Computed values

Ti5Se4 (I4/m), Cd substituting for Ti (7-fold site), 1 in 15
functional: DFT-r2SCAN
density of states N(E) averaged over approximately E<sub>F</sub> ± 0.4 eV: 0.716 states/eV per atom